## copper on the indium site with added hydrogen near the interface of a-HfO2 on a-In2O3, 3.2 Å into the a-In2O3 from interface 1
HISS results
remark: one site in one model; a metastable level in HSE06; includes a wider rearrangement of the stack; its depth differs with its charge; not checked against measurements
+2/+1 trap level above the valence band edge of amorphous In2O3: 1.88 eV